Calculated properties

At the r2SCAN+rVV10 level, the band of the symmetric Ta-Cl stretch of Cl bonded to Ir and Ta (one mode per cell) at the reacting site after the step TaCl5 → TaCl4* + Cl* on uncovered (111) face of iridium (cell area 1.0 nm²) (remark: the product may have lower forms) shows a mean bond distance of the stretching bonds of 2.426 Å and a longitudinal Cartesian force constant between the bonded atoms of 6.7 eV/Å². At the transition-state theory on RPBE//r2SCAN+rVV10 level, the etch step (*Si)SiF3 + Cl(g) → *Si• + SiClF3(g) (Cl• breaking the last Si-Si back bond; once the site has reacted with 2 F2) on (2×1)-reconstructed Si(100) carrying one F on every dimer atom (1.18 nm² surface cell) (remark: r2SCAN+rVV10 missed its lab check on barriers; a barrierless path may exist; semilocal DFT tends to lower or remove radicals' barriers; without the halogen atom's spin-orbit coupling) shows a base-10 logarithm of the forward rate per unoccupied site in s⁻¹, from the gas at 1 Torr, 25 °C of 1.4, a base-10 logarithm of the forward rate per unoccupied site in s⁻¹, from the gas at 1 Torr, 250 °C of 2.7 and a base-10 logarithm of the forward rate per unoccupied site in s⁻¹, from the gas at 1 Torr, 600 °C of 3.4. According to HSE06 on r2SCAN geometries, an In atom (bonded to 5 O at 2.11 to 2.22 Å) in amorphous In-Zn oxide (In:Zn = 5:1) (defect-free, quenched sample 7) (remark: such values missed their lab check, which had only other elements; a learned potential made the glass) has a C_Q (e²qQ/h) of ¹¹⁵In of 120 MHz. At the HSE level, an Al vacancy near the interface of Al<sub>0.25</sub>Ga<sub>0.75</sub>N strained in-plane to the GaN(0001) lattice (interface 1 (Ga-polar (0001) GaN vs Al<sub>0.25</sub>Ga<sub>0.75</sub>N), 4.2 Å into Al<sub>0.25</sub>Ga<sub>0.75</sub>N, 4 N nearest neighbours) (remark: one site in one model; a metastable level; the defect moves or rebonds away from this site; a broken-symmetry spin state; this method missed its lab check; includes rebonding) shows a vertical charge transition level above the GaN VBM (charge +2 → +1) of 2.03 eV, a Franck-Condon relaxation energy in charge state +1 after the vertical transition from +2 of 0.96 eV and a 1D configuration coordinate offset ΔQ, charge states +2/+1 of 12.1 amu^½ Å. At the r²SCAN level, an O atom (bonded to 1 In, 1 Ga and 2 Zn at 1.86 to 2.18 Å) in amorphous indium gallium zinc oxide with an atomic ratio of In:Ga:Zn = 2:1:3 (non-defective cell, melt-quench realization 7) (remark: such values missed their lab check; a learned potential made the glass) shows a ¹⁷O quadrupolar coupling constant C_Q of 2.72 MHz and an asymmetry parameter η of the electric field gradient tensor of 0.36. At the r2SCAN ΔSCF on HSE06 geometries level, a Hf atom (bonded to 6 O at 2.04 to 2.24 Å and 1 Hf at 3.73 Å; 2.1 Å from the defect's centre; 6.0 Å into the amorphous HfO2 from the other interface) at an O vacancy (charge 0; 4.4 Å into the amorphous HfO2 from the interface) in a stack of amorphous HfO2 on amorphous In3GaZn2O8 (remark: atoms' shifts narrowly missed their lab check; one small model of the interface; the frozen core made Hf's shifts 21% too large in test molecules) shows a Hf 4f core-level shift with respect to the mean binding energy in the interior of a-HfO<sub>2</sub> without the defect of -0.65 eV. At the rev-vdW-DF2 level, SiHI<sub>2</sub>* on CsCl-structured RuSi(110), Ru/Si-terminated, precovered with 14.4 Si nm⁻² (surface cell area 0.97 nm²) shows a shortest silicon-silicon bond from adsorbate to surface of 2.34 Å, an I–Si bond length in the adsorbate of 2.49 Å and a Si–H bond length in the adsorbate of 1.50 Å. At the ωB97X-D3(BJ) level, the gas-phase protolysis Pt(MeCp)(CH3)I2 + HI → Pt(MeCp)I3 + CH4 shows a Pt–C interatomic distance for the bond that reacts in the first reactant of 2.06 Å, a first-reactant Mayer bond order for the Pt–C bond that undergoes reaction of 0.92, a Hirshfeld partial charge on the Pt atom of the first reactant of 0.41 e, a bond distance d(H–I) (reactant 2, reacting bond) of 1.61 Å and a MBO of the reacting H–I bond in reactant 2 of 0.99. According to RPBE on r2SCAN geometries, Ag interstitial in a-Ta<sub>2</sub>N (seeded in the largest open-volume sites and relaxed, site-averaged) (remark: not checked against measurements; a learned potential made the glass; an estimate, as the glass settled further at some sites) has a solution energy with respect to elemental bulk Ag of 1.39 eV. At the r2SCAN+rVV10//rev-vdW-DF2 level, the reaction CH3OH* → CH3* + OH* on Si/Ti-terminated Ti5Si3(0001) (remark: the same calculation in rev-vdW-DF2 missed its lab check; run without spin, with rev-vdW-DF2's change with spin added; the program warned about an electronic state) shows an E<sub>a</sub> from the adsorbed reactant of 0.82 eV and a saddle-point energy with respect to the gaseous reactant of -0.37 eV. According to r2SCAN+rVV10, Pd<sub>Zn</sub> in zinc-blende ZnTe (remark: this charge state isn't settled) has a nearest-neighbour Pd–Te distance, charge state +1 of 2.65 Å, a Pd off-site displacement, q = +1 of 0.08 Å, a nearest-neighbour Pd–Te distance, charge state 0 of 2.63 Å and a Pd off-site displacement, q = 0 of 0.14 Å. According to HSE, O vacancy with added N near the amorphous Al<sub>2</sub>O<sub>3</sub>/amorphous InGaZnO<sub>4</sub> interface (depth in a-Al<sub>2</sub>O<sub>3</sub> = 0.4 Å, relative to interface 2) (remark: one site in one model; includes a wider rearrangement of the stack; a lower state of another sort isn't counted; an unsure charge correction; a lower structure may be missing; not checked against measurements) has an energy gain on capture of a free N atom (positive if bound), Fermi level at the a-InGaZnO<sub>4</sub> valence band maximum of 7.20 eV.